DFT results

Zr3Cu (space group P4/mmm) | DFT (r2SCAN) | intrinsic resistivity at 300 K: 46.9 micro-ohm cm
AlCuNi$_{2}$ (space group Pmmm) | DFT-PBEsol | intrinsic resistivity at 300 K: 5.1 micro-ohm cm
TaNb2Al9 (space group Fmmm) | DFT-PBEsol (remark: doubtful) | intrinsic resistivity at 300 K: 23.8 micro-ohm cm
TaWMoP3 (space group R3) | DFT-PBEsol | intrinsic resistivity at 300 K: 14.7 micro-ohm cm
LaPdGeN (space group P4/nmm) | DFT-PBEsol | intrinsic resistivity at 300 K: 35.6 micro-ohm cm
V$_{3}$Ta$_{4}$ (space group P6/mmm) | DFT-PBEsol | intrinsic resistivity at 300 K: 62.8 micro-ohm cm
Zn$_{2}$AuZr (space group Fm$\bar{3}$m) | DFT (r2SCAN) (remark: doubtful: two programs disagree under PBEsol) | intrinsic resistivity at 300 K: 60.2 micro-ohm cm
ZnAuPdCa (space group R3m) | DFT-PBEsol | intrinsic resistivity at 300 K: 9.6 micro-ohm cm
Nb4VCN4 (space group P-6m2) | DFT-PBEsol | intrinsic resistivity at 300 K: 21.7 micro-ohm cm
InHf$_{4}$B$_{2}$P (space group P$\bar{6}$m2), on the lattice of Nb4InB2P | DFT (r2SCAN) | intrinsic resistivity at 300 K: 36.5 micro-ohm cm
Mg2Y3Al (space group P-3m1) | DFT (r2SCAN) | intrinsic resistivity at 300 K: 40.2 micro-ohm cm
VTi$_{7}$C$_{4}$ (space group R3m) | DFT-PBEsol (remark: doubtful) | intrinsic resistivity at 300 K: 59.2 micro-ohm cm